First-principles data

a-Si3N4 slab terminated by NH2 (4.3 nm⁻²) and NH (4.3 nm⁻²), (cyclopentadienyl)trimethoxohafnium adsorbed on a full inhibitor layer of acetic acid (bound by AcOH + NH2* → C2H3O2* + NH3; 4.3 per nm²), less one molecule per cell,, 1.16 nm² supercell, gas pressure 10 Pa; transition-state theory on ωB97M-V//r2SCAN+rVV10 (remark: not checked against measurements; one patch of a glass that a learned potential made; the slab has a lower form; with estimated vibrations); log10 θ_mol,eq (fractional, non-reactive) at 250 °C: -4.4
a-Al2O3 slab with 7.2 surface OH per nm², Mo(CO)6 adsorbed on a full inhibitor layer of hexanethiol (bound by HexSH + OH* → C6H13S* + H2O; 4.5 per nm²), less one molecule per cell,, 1.11 nm² supercell, gas pressure 10 Pa; transition-state theory on HSE06-D3(BJ)//r2SCAN+rVV10 (remark: not checked against measurements; one patch of a glass that a learned potential made; the slab has a lower form; with estimated vibrations); log10 θ_mol,eq (fractional, non-reactive) at 250 °C: -7.8
clean ruthenium (0001) surface, triisobutylaluminium adsorbed, 1.57 nm² supercell, gas pressure 10 Pa; transition-state theory on r2SCAN+rVV10; log10 θ_mol,eq (fractional, non-reactive) at 250 °C: 0.0
a-SiO2 slab with 4.1 surface OH per nm², bis(cyclopentadienyl)dimethylhafnium adsorbed on a full inhibitor layer of butylphosphonic acid (bound by BuPO3H2 + OH* → PC4H10O3* + H2O; 3.4 per nm²), 1.45 nm² supercell, gas pressure 10 Pa; transition-state theory on optB88-vdW//r2SCAN+rVV10 (remark: not checked against measurements; one patch of a glass that a learned potential made; the slab has a lower form; with estimated vibrations); log10 θ_mol,eq (fractional, non-reactive) at 250 °C: -5.2
clean tungsten (110) surface, HfCl4 adsorbed on a full inhibitor layer of N,N-dimethylaniline (bound by PhNMe2 → C8H10N* + ½ H2; 2.0 per nm²), 1.48 nm² supercell, gas pressure 10 Pa; transition-state theory on rev-vdW-DF2//r2SCAN+rVV10 (remark: not checked against measurements; with estimated vibrations); log10 θ_mol,eq (fractional, non-reactive) at 250 °C: -6.5
a-HfO2 slab with 6.7 surface OH per nm², MoO2Cl2 adsorbed on a full inhibitor layer of ethanol (bound by EtOH + OH* → C2H5O* + H2O; 5.9 per nm²), 1.19 nm² supercell, gas pressure 10 Pa; transition-state theory on rev-vdW-DF2//r2SCAN+rVV10 (remark: not checked against measurements; one patch of a glass that a learned potential made; with estimated vibrations); log10 θ_mol,eq (fractional, non-reactive) at 400 °C: -9.9
bare TiN(100), (1-ethyl-1,4-cyclohexadiene)(ethylbenzene)ruthenium adsorbed on a full inhibitor layer of acetic acid (bound by AcOH → C2H3O2* + ½ H2; 5.6 per nm²), 1.78 nm² cell, gas at 10 Pa; transition-state theory on rev-vdW-DF2//r2SCAN+rVV10 (remark: not checked against measurements; its electronic state is in doubt; with estimated vibrations); log10 θ_mol,eq (fractional, non-reactive) at 250 °C: -11.7